FeNi5Zn2C2 (space group I4/mmm)
functional: PBEsol
density of states within about 0.4 eV of the Fermi level: 0.670 states/eV per atom
shear modulus (Hill average): 89.55 GPa
Young's modulus (Hill average): 237.4 GPa
highest zone-centre vibration of the computed cell: 833.7 cm⁻¹
energy of mixing from Fe3ZnC and Ni3ZnC in the Pm-3m structure: -2.152 meV/atom
Poisson's ratio (Hill average): 0.326

ordered NbW0.5Mo0.5 (space group P4/mmm)
functional: WC
density of states within about 0.4 eV of the Fermi level: 0.703 states/eV per atom

CaAg2 (space group C2/m)
functional: AM05
density of states within about 0.4 eV of the Fermi level: 0.392 states/eV per atom

Ta2Zr3VN6 (space group P-6m2)
functional: HSE06
density of states within about 0.4 eV of the Fermi level: 0.320 states/eV per atom

Y6AlGaSe4 (space group C2/m), +1.5% biaxial strain in the (001) plane
functional: r²SCAN
density of states within about 0.4 eV of the Fermi level: 0.244 states/eV per atom
energy relative to the unstrained cell: 3.974 meV/atom
mean in-plane stress, positive in tension: 1.657 GPa

CaNiSi2 (space group C2/m)
functional: r2SCAN+rVV10
density of states within about 0.4 eV of the Fermi level: 0.310 states/eV per atom

Nb2TiSnS8 (space group P-1), -1.5% uniaxial strain along [001]
functional: rev-vdW-DF2
density of states within about 0.4 eV of the Fermi level: 0.436 states/eV per atom

paramontroseite VO2
functional: LDA
density of states within about 0.4 eV of the Fermi level: 0.612 states/eV per atom
spin polarisation near the Fermi level: 64.21 %
largest spin moment on one atom: 0.974 μB

AuCu3 (space group R-3m)
functional: PBEsol
density of states within about 0.4 eV of the Fermi level: 0.271 states/eV per atom

Ba6SrCa2Zn3 (space group Cmm2), -1.5% biaxial strain in the (001) plane
functional: PBEsol
density of states within about 0.4 eV of the Fermi level: 1.160 states/eV per atom
energy relative to the unstrained cell: 1.974 meV/atom
mean in-plane stress, positive in tension: -0.511 GPa

MgMnNi4Au2N2 (space group I4/mmm)
functional: r²SCAN
remark: not the ground state
density of states within about 0.4 eV of the Fermi level: 0.499 states/eV per atom
spin polarisation near the Fermi level: -3.70 %
highest zone-centre vibration of the computed cell: 629.9 cm⁻¹
largest spin moment on one atom: 3.225 μB
energy of mixing from MgNi2AuN and MnNi2AuN in the P4/mmm structure: -28.07 meV/atom

Mg6NiPtPd4 (space group I4/mmm)
functional: BEEF-vdW
density of states within about 0.4 eV of the Fermi level: 0.361 states/eV per atom
shear modulus (Hill average): 25.73 GPa
Young's modulus (Hill average): 70.55 GPa
Poisson's ratio (Hill average): 0.371
longitudinal speed of sound in a polycrystal: 4.209 km/s
transverse speed of sound in a polycrystal: 1.907 km/s

Zr4S3Se2Te3 (space group P3m1)
functional: SCAN
density of states within about 0.4 eV of the Fermi level: 0.403 states/eV per atom

Pd3Ag2Sn (space group P2/m)
functional: r2SCAN+SOC
density of states within about 0.4 eV of the Fermi level: 0.289 states/eV per atom

ordered Sr0.5Ca1.5P (space group R-3m)
functional: rev-vdW-DF2
density of states within about 0.4 eV of the Fermi level: 0.526 states/eV per atom
highest zone-centre vibration of the computed cell: 280.8 cm⁻¹
energy of mixing from Sr2P and Ca2P in the R-3m structure: 1.949 meV/atom

Ti4GeSi7 (space group P4mm)
functional: HSE12s+SOC
density of states within about 0.4 eV of the Fermi level: 0.546 states/eV per atom